Simulation summary

## polar Pca2₁ phase of HfO2 with 6.25 cat.% Gd and 6.25 cat.% Ta, stress-free, single Hf28Gd2Ta2O64 special quasirandom structure, collective polarization reversal through the Pbcm intermediate with oxygen crossing the cation planes
r2SCAN+rVV10 results
remark: not checked against measurements
switching barrier: 157.0 meV per formula unit
energy of the reversed state relative to the start, with the dopants left in place: 0.5 meV per formula unit
spontaneous polarization (half the charge switched along c): 67.7 μC/cm²

## pristine Ru(0001), methoxo(methyl)bis(methylcyclopentadienyl)hafnium adsorbed on a full inhibitor layer of butanethiol (bound by BuSH → C4H9S* + ½ H2; 5.7 per nm²), A = 1.57 nm² per cell
r2SCAN+rVV10 results
shortest distance from the molecule's Hf to an inhibitor's H: 3.23 Å
height of the precursor's Hf above the undisturbed layer's top heavy atom: 3.5 Å
net Bader charge of the adsorbed molecule: 0.01 e

## a shorted capacitor of polar (Pca21) Hf0.5Zr0.5O2 (111) between Ru(0001) electrodes, 6 cation planes thick, ordered alloy, hcp Ru strained to fit the film, abrupt single-domain model, polarization counted from cubic fluorite, with 1/2 O added and 1/2 H added for each outermost cation at its top interface, polarized toward the top interface
LDA on r2SCAN+rVV10 geometries results
remark: not checked against measurements; the film became distorted at an interface; includes any change in the interface's reconstruction
energy change from the stoichiometric interface (relative to O2 and H2 at 0 K, uncorrected): -3.86 eV per OH added

## quartz (SiO2) in P3_221, iridium on the silicon site (Ir_Si), total magnetic moment 1 μB for q = +2 and 0 μB for q = +1
r²SCAN results
remark: one charge would lose its carrier to a band; from an extrapolated curve; such barriers missed their lab check, and real ones can be far lower
Marcus capture barrier (hole capture at charge +1): 0.43 eV

## magnesium-doped ZrO2 in the polar Pca2_1 phase, Mg on 3.12% of cation sites with compensating V_O on 1.56% of O sites, ε = -2% (biaxial), (001) film, Zr31MgO63 SQS supercell, uniform P reversal, spacer and polar layers trading places
r²SCAN results
remark: the same calculation in r2SCAN+rVV10 missed its lab check; real films switch at far lower fields
intrinsic coercive field from the path's steepest slope (forward): 8.9 MV/cm
intrinsic coercive field from the path's steepest slope (backward): 6.9 MV/cm

## process e⁻ + ZrO(OH)2 → ZrO(OH) + OH⁻ (dissociative attachment, gas phase)
PBE0-D3(BJ)//ωB97X-D3(BJ) results
remark: not checked against measurements
thermochemical threshold energy at 0 K: 3.50 eV

## gas-phase reaction Ni(EtCp)2 → Ni(EtCp)(CH3) + cyclo[C(CH2)CHCHCHCH]
transition-state theory on PBE0-D3(BJ) with Lindemann falloff results
remark: the same calculation in ωB97M-V missed its lab check on main-group rates; a bond opens before this saddle, over an unknown barrier
log10 of an upper bound on the rate constant in s⁻¹ (300 °C, in 100 Pa of N2): -11.3

## wurtzite AlN co-doped with Li (4.17% of cation sites) and V (4.17% of cation sites), stress-free, Al44Li2V2N48 SQS supercell, one configuration, monodomain
LDA results
remark: not checked against measurements
elastic constant C11: 365 GPa
elastic constant C12: 140 GPa
elastic constant C13: 113 GPa
elastic constant C33: 324 GPa
elastic constant C44: 107 GPa